HSE06 run on monoclinic HfO₂ in P2₁/c, H-H pair (Hᵢ–Hᵢ), M_tot = 0 μ_B at q = +2, M_tot = 1 μ_B at q = +1 (remark: one charge is never the lowest (negative U); the pair isn't bound at some charges; from an extrapolated curve; such barriers missed their lab check, and real ones can be far lower) finished: classical electron trapping barrier from configuration-coordinate potential energy curves, defect charge +2 before capture = 0.03 eV, Marcus barrier for conduction-band electron capture by the +2 charge state = 0.06 eV